Computed values

Crystal; System; Method; Remark; C_Q(¹⁷O) [MHz]
low-density amorphous InGaZnO4 (5.24 g/cm³); "O atom (bonded to 2 Ga and 1 Zn; 2.91 Å from the defect) at an O vacancy holding one H (charge +1; as H on metal; the missing O was bonded to 2 In and 1 Zn; nearest metals In at 2.0 Å, In at 2.1 Å, Zn at 2.2 Å, Zn at 3.1 Å and Ga at 3.2 Å)"; LAK on r²SCAN geometries; "such values missed their lab check; a learned potential made the glass; the sign means little, as η is near 1"; 3.22